DFT results

crystal & space group & case & theory & remark & result & experiment \\
\hline
tetragonal ordered BaCoSi$_{0.75}$Ge$_{0.25}$ & No. 107 & - & SOGGA & - & average DOS within approximately ±0.4 eV of the Fermi level 0.751 states/eV per atom & - \\
MgVI4 & P2/m & sheet, 2 layers & HSE06+D3 & - & harmonic mean of the directional hole effective masses 2.630 m₀; maximum spin magnetic moment on a single atom 2.682 μ_B & - \\
rhombohedral RhTi$_2$C(11$\bar{2}$0) slab & No. 166 & 4.4 Å thick & DFT-r2SCAN & - & avg. NN distance r$_{NN}$ 2.183 angstrom; slab thickness d between the centres of the outermost atoms 3.017 angstrom; minimum interatomic distance 2.025 angstrom & - \\
MoWVSe6 & Cm & - & vdW-DF2 & doubtful: it includes the strain energy of another functional's geometry & E$_f$ -0.4 eV atom⁻¹ & - \\
rhombohedral ordered K$_{0.5}$Na$_{0.5}$HgBr$_3$(11$\bar{2}$0) slab & No. 148 & 14.2 Å thick & DFT-r2SCAN & - & ionization energy 7.0 eV & - \\
chalcopyrite ZnSiP$_2$ & - & Ca-for-Zn substitution ($\mathrm{Ca_{Zn}}$), 1 out of 8 & evGW0@r2SCAN & - & computed largest gap near E$_F$ 1.792 eV; computed E$_{LUMO}$ − E$_{HOMO}$ 1.792 eV & undoped ZnSiP2 (chalcopyrite, I-42d): band gap 2.1 eV \\
tetragonal Cd$_2$SePo & No. 122 & - & HISS+SOC & - & electron effective mass 0.04 m₀ & - \\
cubic CoAsTe & No. 198 & S-for-As substitution ($\mathrm{S_{As}}$), 1 out of 16 & DFT-HSE06 & - & computed largest gap near E$_F$ 1.004 eV; computed E$_{LUMO}$ − E$_{HOMO}$ 0.000 eV & - \\
BaSi4O9 & P-6c2 & B substituting for Si (6-fold site), 1 in 8 & GAM & - & total magnetic moment per cell 0.999 μ_B; maximum spin magnetic moment on a single atom 0.550 μ_B & - \\
ZnPt$_5$Sc$_2$ & - & (100) thin film, slab thickness of about 8 Å, surface indexed in the ordered cell & DFT-r2SCAN & - & electron work function 4.0 eV & - \\
monoclinic Nb$_2$HfSe$_6$ & No. 12 & two-dimensional structure, 2L & HSE06+D3(BJ) & - & average DOS within approximately ±0.2 eV of the Fermi level 0.382 states/eV per atom & - \\
trigonal Zn$_2$AuY$_3$ & No. 164 & - & r2SCAN+SOC & - & average DOS within approximately ±0.2 eV of the Fermi level 0.617 states/eV per atom & - \\
orthorhombic SnHgCu$_2$S$_4$ & No. 31 & - & SevenNet-0 (machine-learned potential) & - & E$_f$ -0.3 eV atom⁻¹ & - \\
SbS$_2$ & - & Se-for-S substitution ($\mathrm{Se_{S}}$) (next to 1 Sb) in a sheet, 1 out of 20 & BLYP+D3 & doubtful: the cells may differ in a second way, such as a distortion that only some of them made, so their differences needn't come from the stated change & ionization energy 4.5 eV & - \\
cubic Ni$_3$SrO$_4$ & No. 223 & - & DFT-r2SCAN & - & E$_f$ -1.5 eV atom⁻¹ & - \\
wolframite-type ScTaO4 & P2/c & Mn substituting for Ta, 1 in 8 & DFT-PBEsol & - & total magnetic moment per cell 2 μ_B; maximum spin magnetic moment on a single atom 1.698 μ_B & - \\
Cs2VOF5 & I4mm & - & PET-OMAD-S (machine-learned potential) & without LO-TO splitting & ω$_{max}$(Γ) 934 cm⁻¹ & - \\
trigonal ordered SnS$_{1.2}$Se$_{0.8}$ & No. 164 & neutral S vacancy ($\mathrm{V_{S}}$) (site 1 of 3), pure-element reservoirs, 45-atom supercell & rVV10 & - & energy of formation 1.2 eV & - \\
trigonal AgScSe$_2$(10$\bar{1}$0) slab & No. 164 & 6.7 Å thick & DFT (LDA) & - & computed E$_g$ 1.3 eV & - \\
trigonal Ti$_2$TaO$_6$ & No. 162 & - & DFT-r2SCAN & - & E$_f$ -3.2 eV atom⁻¹ & - \\
In3GaP3Sb & Amm2 & - & PET-OMat-S (machine-learned potential) & without LO-TO splitting & ω$_{max}$(Γ) 306 cm⁻¹ & - \\
Ni2In3 & P-3m1 & Cr substituting for Ni, 1 in 12 & DFT-HSE06 & - & average DOS within approximately ±0.4 eV of the Fermi level 0.265 states/eV per atom; spin polarization near E$_F$ 0.17 %; total magnetic moment per cell 4.32 μ_B; maximum spin magnetic moment on a single atom 3.974 μ_B & - \\
monoclinic ordered ZnTe$_{0.25}$S$_{0.25}$Se$_{0.5}$ & No. 6 & - & WC & - & electron effective mass 0.11 m₀ & - \\
tetragonal AuLaO & No. 129 & - & MACE-MPA-0+D3(BJ) (machine-learned potential) & without LO-TO splitting & ω$_{max}$(Γ) 459 cm⁻¹ & - \\
hexagonal Zr$_6$HfSc & No. 187 & Ta-for-Zr substitution ($\mathrm{Ta_{Zr}}$) (site 1 of 2), 1 out of 18 & r2SCAN+SOC & - & average DOS within approximately ±0.4 eV of the Fermi level 0.867 states/eV per atom & - \\
orthorhombic Zn$_6$Ni$_5$Ir(010) slab & No. 65 & 6.1 Å thick & DFT-HSE06 & - & average DOS within approximately ±0.2 eV of the Fermi level 0.353 states/eV per atom & - \\
trigonal Zn$_3$PtSc$_3$Si$_2$ & No. 157 & neutral Sc vacancy ($\mathrm{V_{Sc}}$), pure-element reservoirs, 27-atom supercell & PET-OMat-S (machine-learned potential) & - & energy of formation 3.4 eV & - \\
tetragonal ZnCP$_2$ & No. 122 & - & DFT-r2SCAN & - & electron effective mass 0.61 m₀ & - \\
triclinic Au$_3$Ge$_2$(010) slab & No. 2 & 15.8 Å thick & DFT-PBEsol & doubtful & average DOS within approximately ±0.2 eV of the Fermi level 0.407 states/eV per atom & - \\
monoclinic ordered Cd$_{1.5}$Hg$_{0.5}$GeTe$_4$ & No. 5 & - & DFT-r2SCAN & - & atomic volume 35 A^3/atom & - \\
orthorhombic Pt$_2$FeV(100) slab & No. 59 & 4.3 Å thick & MVS & doubtful & net spin moment 0.3 μ_B/atom & - \\
tetragonal Sn$_9$Y$_2$Mg & No. 123 & neutral interstitial H ($\mathrm{H_{i}}$), pure-element reservoirs, 24-atom supercell & DFT-PBEsol & - & energy of formation 0.6 eV & - \\